First-principles data

## monoclinic Sn4AsBr5 in C2/m
r²SCAN results
hole eff. mass (directional harmonic avg.): 0.142 m0
highest zone-center phonon frequency of the computed cell: 164.3 cm^-1

## Heusler Rh2CuSn in Fm-3m
HSE06 results
theoretical E_gap: 0.0 eV

## monoclinic Cu2Al2S3Te in C2
LDA results
remark: without LO-TO splitting
top zone-centre optical mode: 439 cm^-1

## stannite copper cadmium tin selenide, under biaxial strain of -2.4% in the (100) plane
CHGNet 0.3.0 (machine-learned potential) results
total energy per atom referenced to zero strain: 1.441 meV atom⁻¹
mean biaxial stress (tension positive): -0.390 GPa